Computed values

TaVO5 (Pmm2); DFT (LDA); directional harmonic mean hole mass ⟨1/m_h*⟩⁻¹: 2.294 m0
PbCd5S2Se4 (Cm, no. 8), -0.75% uniaxial strain along [010]; DFT (LDA) (remark: doubtful); directional harmonic mean hole mass ⟨1/m_h*⟩⁻¹: 1.017 m0
NbVO5 (niobium vanadium oxide) (Cm, no. 8), -2.4% biaxial strain in the (001) plane; DFT-PBE (remark: doubtful); directional harmonic mean hole mass ⟨1/m_h*⟩⁻¹: 2.138 m0
CdZn3Se2Te2 (Pm, no. 6), +2.4% biaxial strain in the (001) plane; mBJ (remark: doubtful); directional harmonic mean hole mass ⟨1/m_h*⟩⁻¹: 0.566 m0